Computed values

We ran r2SCAN on W4Re2BC4 (R-3m) (no spin) and found that its volume per atom is 11 Å³/atom.

We ran r2SCAN on Ca2MnPtSi (Cmcm) and found that its net spin moment is 0.0 μB per atom.

We ran r2SCAN on SrPd (Cmcm) and found that its theoretical density is 5.94 g/cc, its ΔE vs. competing phases is -13 meV atom⁻¹, its atomization energy per atom is 3.55 eV per atom and its N(E_F) is 0.24 per eV per atom.

We ran r2SCAN+rVV10 on Pm3Ac2As2S2 (P-3m1) (remark: 4f moments left out; the magnetic order is undecided) and found that its maximum magnetic moment on an individual atom is 0.19 Bohr magnetons, its net magnetization is 0.08 T, its abs((N_↑ − N_↓)/(N_↑ + N_↓)) at E_F is 24 % and its FM stabilisation energy against the most favourable competing order is -1 meV per magnetic atom.

When Ni2GaO4 (Imma) is calculated with r2SCAN+U, the theoretical density is 5.92 g/cc and the N(E_F) is 0.259 per eV per atom.

We ran r2SCAN+U on MnRe2O6 (C2/m) and found that its theoretical density is 8.55 g/cc, its ΔE vs. competing phases is 27 meV atom⁻¹ and its N(E_F) is 0.26 per eV per atom.

When NaSbO2 (C2/c) is calculated with r2SCAN, the net spin moment is 0.0 μB per atom.

We ran r2SCAN on Ba4Mg2O3N2 (P-3m1) and found that its volume per atom is 19 Å³/atom.